When Ca3SbN in Pm-3m (ion: N, by: vacancy, directions: 1) is calculated with a learned potential (on structures that it relaxed and DFT didn't), the migration barrier for N by vacancies along the easiest path, by a learned potential is 3.74 eV.